First-principles data

Calculations on holes in ZnP (Pbca) with r2SCAN+SOC (remark: The undoped crystal's own electrons and holes change the coefficient by 10 μV/K or more up to 10¹⁸ per cm³ at 900 K, and the second set's often at heavier doping and lower temperature too. Those values hang on the gap, and on giving electrons and holes the same relaxation time. r2SCAN usually makes a gap too narrow. HSE06 gives these bands a gap of 1.41 eV) yield a thermoelectric power (TEP) at 600 K with doping of 1e+18 per cubic centimetre of 548 uV/K, a thermoelectric power (TEP) at 600 K with doping of 1e+19 per cubic centimetre of 351 uV/K, a thermoelectric power (TEP) at 600 K with doping of 1e+20 per cubic centimetre of 164 uV/K and a thermoelectric power (TEP) at 600 K with doping of 1e+21 per cubic centimetre of 48 uV/K.
Calculations on electrons in Pb6Se5 (C2/m) with r2SCAN+SOC (remark: The undoped crystal's own electrons and holes change the coefficient by 10 μV/K or more up to 10²¹ per cm³ at 300 K, up to 10²¹ at 600 K and up to 10²¹ at 900 K, and the second set's often at heavier doping and lower temperature too. Those values hang on the overlap, and on giving electrons and holes the same relaxation time. r2SCAN can close a real gap. HSE06 gives these bands no gap) yield a thermoelectric power (TEP) at 600 K with doping of 1e+18 per cubic centimetre of -14 uV/K, a thermoelectric power (TEP) at 600 K with doping of 1e+19 per cubic centimetre of -15 uV/K, a thermoelectric power (TEP) at 600 K with doping of 1e+20 per cubic centimetre of -23 uV/K and a thermoelectric power (TEP) at 600 K with doping of 1e+21 per cubic centimetre of -44 uV/K.
Calculations on electrons in Pd2Sc2O7 (Fd-3m) with r2SCAN+SOC yield a thermoelectric power (TEP) at 600 K with doping of 1e+18 per cubic centimetre of -648 uV/K, a thermoelectric power (TEP) at 600 K with doping of 1e+19 per cubic centimetre of -450 uV/K, a thermoelectric power (TEP) at 600 K with doping of 1e+20 per cubic centimetre of -256 uV/K and a thermoelectric power (TEP) at 600 K with doping of 1e+21 per cubic centimetre of -92 uV/K.
Calculations on hole-type charge carriers in cubic GaAs with HSE06+SOC yield a thermoelectric power (TEP) at 600 K with doping of 1e+18 per cubic centimetre of 542 uV/K, a thermoelectric power (TEP) at 600 K with doping of 1e+19 per cubic centimetre of 347 uV/K, a thermoelectric power (TEP) at 600 K with doping of 1e+20 per cubic centimetre of 174 uV/K and a thermoelectric power (TEP) at 600 K with doping of 1e+21 per cubic centimetre of 71 uV/K.
Calculations on conduction-band electrons in monoclinic Cu2CdSiTeS3 (#8) with HSE06+SOC yield a thermoelectric power (TEP) at 600 K with doping of 1e+18 per cubic centimetre of -395 uV/K, a thermoelectric power (TEP) at 600 K with doping of 1e+19 per cubic centimetre of -209 uV/K and a thermoelectric power (TEP) at 600 K with doping of 1e+20 per cubic centimetre of -88 uV/K.
With HSE06+SOC, we obtain for hole-type charge carriers in orthorhombic Sr4GaTaO8 (#65) a thermoelectric power (TEP) at 600 K with doping of 1e+18 per cubic centimetre of 734 uV/K, a thermoelectric power (TEP) at 600 K with doping of 1e+19 per cubic centimetre of 536 uV/K, a thermoelectric power (TEP) at 600 K with doping of 1e+20 per cubic centimetre of 339 uV/K and a thermoelectric power (TEP) at 600 K with doping of 1e+21 per cubic centimetre of 154 uV/K.
With HSE06+SOC, we obtain for conduction-band electrons in cubic In2Sn2O7 (#227) a thermoelectric power (TEP) at 600 K with doping of 1e+18 per cubic centimetre of -381 uV/K, a thermoelectric power (TEP) at 600 K with doping of 1e+19 per cubic centimetre of -193 uV/K and a thermoelectric power (TEP) at 600 K with doping of 1e+20 per cubic centimetre of -60 uV/K.
Calculations on hole-type charge carriers in rhombohedral CdAlSbTe (#160) with HSE06+SOC yield a thermoelectric power (TEP) at 600 K with doping of 1e+18 per cubic centimetre of 503 uV/K, a thermoelectric power (TEP) at 600 K with doping of 1e+19 per cubic centimetre of 313 uV/K, a thermoelectric power (TEP) at 600 K with doping of 1e+20 per cubic centimetre of 161 uV/K and a thermoelectric power (TEP) at 600 K with doping of 1e+21 per cubic centimetre of 55 uV/K.
With r2SCAN+SOC, we obtain for hole-type charge carriers in hexagonal GaTe (#194) (remark: The undoped crystal's own electrons and holes change the coefficient by 10 μV/K or more up to 10¹⁸ per cm³ at 600 K and up to 10¹⁹ at 900 K, and the second set's often at heavier doping and lower temperature too. Those values hang on the gap, and on giving electrons and holes the same relaxation time. r2SCAN usually makes a gap too narrow. HSE06 gives these bands a gap of 0.78 eV) a thermoelectric power (TEP) at 600 K with doping of 1e+18 per cubic centimetre of 348 uV/K, a thermoelectric power (TEP) at 600 K with doping of 1e+19 per cubic centimetre of 260 uV/K and a thermoelectric power (TEP) at 600 K with doping of 1e+20 per cubic centimetre of 102 uV/K.
With HSE06+SOC, we obtain for conduction-band electrons in hexagonal BaZn3ScGaO7 (#186) a thermoelectric power (TEP) at 600 K with doping of 1e+18 per cubic centimetre of -449 uV/K, a thermoelectric power (TEP) at 600 K with doping of 1e+19 per cubic centimetre of -255 uV/K and a thermoelectric power (TEP) at 600 K with doping of 1e+20 per cubic centimetre of -94 uV/K.
Calculations on hole-type charge carriers in rhombohedral Bi3InSe6 (#160) with HSE06+SOC yield a thermoelectric power (TEP) at 600 K with doping of 1e+18 per cubic centimetre of 101 uV/K, a thermoelectric power (TEP) at 600 K with doping of 1e+19 per cubic centimetre of 260 uV/K, a thermoelectric power (TEP) at 600 K with doping of 1e+20 per cubic centimetre of 122 uV/K and a thermoelectric power (TEP) at 600 K with doping of 1e+21 per cubic centimetre of 92 uV/K.
With r2SCAN+SOC, we obtain for hole-type charge carriers in B1 CdS (remark: The undoped crystal's own electrons and holes change the coefficient by 10 μV/K or more up to 10¹⁸ per cm³ at 600 K and up to 10¹⁹ at 900 K, and the second set's often at heavier doping and lower temperature too. Those values, of which some even have their sign reversed, hang on the gap, and on giving electrons and holes the same relaxation time. r2SCAN usually makes a gap too narrow. HSE06 gives these bands a gap of 1.23 eV) a thermoelectric power (TEP) at 600 K with doping of 1e+18 per cubic centimetre of 728 uV/K, a thermoelectric power (TEP) at 600 K with doping of 1e+19 per cubic centimetre of 606 uV/K, a thermoelectric power (TEP) at 600 K with doping of 1e+20 per cubic centimetre of 409 uV/K and a thermoelectric power (TEP) at 600 K with doping of 1e+21 per cubic centimetre of 210 uV/K.